First-principles data

Mn$_{2}$WSi (manganese tungsten silicide) (space group Ama2) | r²SCAN | DOS near E$_{F}$ (about ±0.4 eV): 0.950 states/eV per atom | isotropic shear modulus μ (Hill approximation): 129.4 GPa | Young's modulus (Voigt–Reuss–Hill average): 336.7 GPa | maximum phonon frequency at Γ (simulation cell): 390.5 cm-1 | Poisson's ratio (Hill): 0.301 | polycrystalline P-wave velocity: 6.427 km/s
ordered Mg$_{1.5}$Zn$_{0.5}$YSi$_{2}$ (space group Fmmm) | HSE06 | DOS near E$_{F}$ (about ±0.4 eV): 0.251 states/eV per atom | isotropic shear modulus μ (Hill approximation): 44.97 GPa | Young's modulus (Voigt–Reuss–Hill average): 113.0 GPa | maximum phonon frequency at Γ (simulation cell): 488.2 cm-1 | Poisson's ratio (Hill): 0.256 | polycrystalline P-wave velocity: 6.121 km/s
C6 Si4 Ta1 Ti1 (space group P3m1), ε$_{biax}$ = +2.4% in the (10$\bar{1}$0) plane | r²SCAN (remark: doubtful: the average over energy may be far from the value at the Fermi level itself, and can even change the other way) | DOS near E$_{F}$ (about ±0.4 eV): 0.177 states/eV per atom
Ag1 Al4 Cu1 Si2 Sr2 (space group C2) | HSE06 | DOS near E$_{F}$ (about ±0.4 eV): 0.194 states/eV per atom | isotropic shear modulus μ (Hill approximation): 52.19 GPa | Young's modulus (Voigt–Reuss–Hill average): 124.9 GPa | maximum phonon frequency at Γ (simulation cell): 380.1 cm-1 | mixing enthalpy with respect to Imm2 SrAgAl$_{2}$Si and Imm2 SrCuAl$_{2}$Si: -1.230 meV per atom | Poisson's ratio (Hill): 0.196
C2 Si1 V2 W1 (space group P6$_{3}$/mmc), lattice fixed to that of WTi$_{2}$C$_{2}$Si | SCAN+rVV10 | DOS near E$_{F}$ (about ±0.4 eV): 0.805 states/eV per atom
ordered Zr$_{0.75}$Ti$_{1.25}$N (space group Imm2) | HSE06 | DOS near E$_{F}$ (about ±0.4 eV): 0.352 states/eV per atom | isotropic shear modulus μ (Hill approximation): 115.3 GPa | Young's modulus (Voigt–Reuss–Hill average): 291.6 GPa | maximum phonon frequency at Γ (simulation cell): 614.8 cm-1 | mixing enthalpy with respect to P42/mnm Zr$_{2}$N and P42/mnm Ti$_{2}$N: 51.06 meV per atom | Poisson's ratio (Hill): 0.265
intermetallic Ta$_{2}$Rh$_{3}$Au (space group Pm) | PBEsol | DOS near E$_{F}$ (about ±0.4 eV): 0.654 states/eV per atom | maximum phonon frequency at Γ (simulation cell): 237.7 cm-1 | mixing enthalpy with respect to Cmcm TaRh$_{2}$ and Cmcm TaAu$_{2}$: -11.27 meV per atom
TiCoSi (titanium cobalt silicide) (space group Pnma) | PBEsol | DOS near E$_{F}$ (about ±0.4 eV): 0.767 states/eV per atom | isotropic shear modulus μ (Hill approximation): 107.6 GPa | Young's modulus (Voigt–Reuss–Hill average): 273.1 GPa | Poisson's ratio (Hill): 0.269 | polycrystalline P-wave velocity: 7.594 km/s | v$_{t}$ (polycrystal): 4.267 km/s